DFT results

Within HSE06+BSE, AgAlSe4Si in I-4 (uniaxial [001] strain of +2%) is found to have a refractive index at λ = 589 nm from the Bethe–Salpeter equation of 2.842.
Within HSE06+BSE, CsLiSe2Zn in I-4m2 is found to have a refractive index at λ = 589 nm from the Bethe–Salpeter equation of 2.551.
Within G0W0+BSE, O5SrTeZn in C2/c is found to have a refractive index at λ = 589 nm from the Bethe–Salpeter equation of 1.833.
Within HSE06+BSE, IrPS in P213 is found to have a refractive index at λ = 589 nm from the Bethe–Salpeter equation of 3.860.
Within G0W0+BSE, B2Ba2CdO6 in C2/m is found to have a refractive index at λ = 589 nm from the Bethe–Salpeter equation of 1.876.
distrontium silicate in I4/mmm was studied in HSE06+BSE, where its refractive index at λ = 589 nm from the Bethe–Salpeter equation equals 2.002. Experiment gives Sr2SiO4 (phase not stated) a refractive index of 1.756 (at 589 nm, greatest principal value).
Within HSE06+BSE, wurtzite-derived magnesium germanium nitride is found to have a refractive index at λ = 589 nm from the Bethe–Salpeter equation of 2.250.
ZrGeO4 in I41/a (+4.5% biaxial strain in the (001) plane, other dimensions held) was studied in HSE06+BSE, where its refractive index at λ = 589 nm from the Bethe–Salpeter equation equals 2.254.